compound, space group, functional, atomic volume [Å³/atom]
Y₂CoNiB₂N₂, "P4̄m2, tetragonal", PBEsol, 11.0